DFT results

| formula | space group | method | calculated min. direct gap [eV] |
|---|---|---|---|
| Na$_2$HfSi$_2$O$_7$ | P-1 | HSE06 | 6.63 |